BaMg2N2O8 (P-3, no. 147) by MACE-MPA-0+D3(BJ) (machine-learned potential) → mean atomic volume 14 Å³/atom
Y4NbN5 (I4) by PET-OMAD-S (machine-learned potential) (remark: doubtful) → mean atomic volume 13 Å³/atom